Calculated properties

crystal, space group, method, formation energy per atom [eV atom⁻¹]
Au2CuPSe4, "I-4, tetragonal", HSE06, -0.07